{"formula": "the reaction CH3CH2I* → CH2CH2I* + H* on Mo(110) precovered with 10.7 O per nm²", "case": "1.12 nm² cell", "xc": "rev-vdW-DF2", "remark": "this method missed its lab check on clean surfaces' barriers; the layer rearranges into a higher form than its reference, and a lower one may exist; the layer rearranges into a lower form than its reference; the layer has a lower arrangement that the search missed; the barrier may be too high, as the path starts above the reactants' lowest state; further bonds break past the saddle", "E_a,rev (from separately adsorbed products) [eV]": 0.82}
{"formula": "the reaction SiH4* → SiH3* + H* on Co/Si-terminated CoSi(100) precovered with 1.9 (EtCp) per nm²", "case": "1.56 nm² cell", "xc": "optB88-vdW//rev-vdW-DF2", "remark": "the same calculation in rev-vdW-DF2 missed its lab check on clean surfaces' barriers; the saddle has no imaginary mode on a rigid slab; the saddle is mainly another motion than the bond's breaking", "E_a,rev (from separately adsorbed products) [eV]": 0.34, "apparent activation energy relative to the gas-phase reactant [eV]": -1.06}
{"formula": "H₂O₂* → OOH* + H* on Rh(111) already carrying 9.9 × 10¹⁴ CO/cm²", "case": "simulation cell of 1.01 nm² in the surface plane", "xc": "optB88-vdW//rev-vdW-DF2", "remark": "the same calculation in rev-vdW-DF2 missed its lab check on clean surfaces' barriers; an adsorbed state may be short-lived", "E_a,rev (from separately adsorbed products) [eV]": 0.64}
{"formula": "reaction Si₂H₆* → 2 SiH₃* on Si-terminated NiSi₂(111) precovered with 1.7 PF₃ per nm²", "case": "simulation cell of 1.15 nm² in the surface plane", "xc": "RPBE//rev-vdW-DF2", "remark": "an adsorbed state may be short-lived; only an estimate, as no saddle converged", "E_a,rev (from separately adsorbed products) [eV]": 2.10}
{"formula": "decomposition of Si₃H₈* into SiH₃SiH₂SiH₂* and H* over Si-terminated C54 TiSi₂(111) with N(CH₃)₂ preadsorbed at 3.7 × 10¹⁴ cm⁻²", "case": "simulation cell of 1.36 nm² in the surface plane", "xc": "r²SCAN+rVV10//rev-vdW-DF2", "remark": "the same calculation in rev-vdW-DF2 missed its lab check on clean surfaces' barriers; the layer rearranges into a higher form than its reference, and a lower one may exist; an adsorbed state may be short-lived; the surface itself rearranges", "E_a,rev (from separately adsorbed products) [eV]": 1.19}
{"formula": "the reaction SiN(CH3)2* → N(CH3)2* + Si* on Ru/Si-terminated CsCl-type RuSi(110) precovered with 14.4 Si per nm²", "case": "0.97 nm² cell", "xc": "optB88-vdW//rev-vdW-DF2", "remark": "the same calculation in rev-vdW-DF2 missed its lab check on clean surfaces' barriers; the surface itself rearranges; an adsorbed state may be short-lived", "E_a,rev (from separately adsorbed products) [eV]": 1.01}
{"formula": "the reaction CuCl* → Cu* + Cl* on Al-terminated θ-CuAl2(001) precovered with 6.2 C2H5 per nm²", "case": "1.46 nm² cell", "xc": "RPBE//rev-vdW-DF2", "remark": "the surface itself rearranges; the layer rearranges into a lower form than its reference; an adsorbed atom has sunk below the surface; the layer has a lower arrangement that the search missed", "E_a,rev (from separately adsorbed products) [eV]": 1.19}
{"formula": "the reaction Rh(C2H4)2* → Rh(C2H4)* + C2H4* on Al/Rh-terminated RhAl(110) precovered with 4.0 Al(CH3) per nm²", "case": "1.01 nm² cell", "xc": "r²SCAN+rVV10//rev-vdW-DF2", "remark": "the same calculation in rev-vdW-DF2 missed its lab check on clean surfaces' barriers; the layer rearranges into a lower form than its reference", "E_a,rev (from separately adsorbed products) [eV]": 2.05}
{"formula": "SiBr₂* dissociation to SiBr* + Br* over Si-precovered, Si-terminated NbSi₂(101̄2) (15.6 adatoms/nm²)", "case": "simulation cell of 1.53 nm² in the surface plane", "xc": "rev-vdW-DF2", "remark": "this method missed its lab check on clean surfaces' barriers; the surface itself rearranges; the layer rearranges into a lower form than its reference; an adsorbed state may be short-lived; the layer has a lower arrangement that the search missed; the layer is metastable", "E_a,rev (from separately adsorbed products) [eV]": 0.62}
{"formula": "reaction AlH(CH3)2* → AlH(CH3)* + CH3* on Al/Sc-terminated Al3Sc(111) precovered with 2.5 (MeCp) per nm²", "case": "simulation cell of 2.03 nm² in the surface plane", "xc": "optB88-vdW//rev-vdW-DF2", "remark": "the same calculation in rev-vdW-DF2 missed its lab check on clean surfaces' barriers; the surface itself rearranges; may include a further rebuilding of the surface", "E_a,rev (from separately adsorbed products) [eV]": 0.70, "apparent activation energy relative to the gas-phase reactant [eV]": -0.72}
{"formula": "the reaction Al(CH3)3* → Al(CH3)2* + CH3* on Al/Ir-terminated IrAl(110) precovered with 7.8 Cl per nm²", "case": "1.02 nm² cell", "xc": "r²SCAN+rVV10//rev-vdW-DF2", "remark": "the same calculation in rev-vdW-DF2 missed its lab check on clean surfaces' barriers; the layer rearranges into a higher form than its reference, and a lower one may exist; only an estimate, as no saddle converged", "E_a,rev (from separately adsorbed products) [eV]": 0.52}
{"formula": "CH₃CH₂I* → CH₂CH₂I* + H* on acac-precovered Ir(111) (3.1 acac/nm²)", "case": "1.61 nm² cell, acac: acetylacetonate", "xc": "rev-vdW-DF2", "remark": "this method missed its lab check on clean surfaces' barriers; the layer rearranges into a higher form than its reference, and a lower one may exist; an adsorbed state may be short-lived; the layer rearranges into a lower form than its reference; the layer has a lower arrangement that the search missed; the barrier may be too high, as the path starts above the reactants' lowest state; the search may have missed a lower arrangement of the layer", "E_a,rev (from separately adsorbed products) [eV]": 1.42}